{"formula": "Cr", "sg": "Im-3m", "xc": "RPBE", "unit-cell parameter a [Å]": 2.906, "lab value": "a = 2.881 Å (cubic, unreacted Cr layer in SiC/Cr/SiC diffusion bond, X-ray diffraction)"}